Calculated properties

r2SCAN+rVV10 run on bare amorphous InGaZnO4, reaction NH3 → NH2* + H* (dissociative adsorption), 1.16 nm² cell (remark: this method missed its lab check on barriers; one patch of a glass that a learned potential made) finished: reaction barrier with respect to the adsorbed initial state = 0.83 eV, ΔE‡ relative to separated reactants = -0.83 eV, activation barrier for the reverse reaction = 0.58 eV